With r2SCAN, we obtain for the (001) surface of Ba2Cr3As2O2 (I4/mmm) (ending in Ba over CrO2) a work function φ of 2.51 eV.